Crystal & Space group & Method & Calculated minimum direct gap minus fundamental gap from G0W0 with spin-orbit coupling [eV] \\
\hline
LiYF4 & I41/a & G₀W₀@r2SCAN (with r2SCAN's spin-orbit coupling added) & 0.00 \\